Calculated properties

| Formula | System | Method | Remark | net Rh GPC at 100 °C [atoms/nm²] | net Rh GPC at 200 °C [atoms/nm²] | net Rh GPC at 300 °C [atoms/nm²] |
|---|---|---|---|---|---|---|
| Rh thermal ALD on Rh(100) (precursor: RhCp(1,3-butadiene), reactant: N₂H₄) | doses: 10 Pa for 2 s then 100 Pa for 10 s, with 5 s purges | a mean-field microkinetic model on optB88-vdW//rev-vdW-DF2 (worse than guessing on published processes) | this model missed its lab check; the precursor already loosens a ligand as it lands; the model has no sink for the precursor's carbon, so any that stays limits growth; saturation is unsure, as dense layers rebuild the surface; no growth of Rh, with solid C favoured; that may be false, as this functional puts deposition too far uphill | 0.051 | 0.078 | 0.063 |